Calculated properties

| Formula | Symmetry | Functional | Remark | Theoretical band-gap energy [eV] |
|---|---|---|---|---|
| ordered FeGe0.25Si0.75 | No. 146 | DFT-LDA | doubtful: the gap is so narrow that the bands may be crossed or inverted | 0.08 |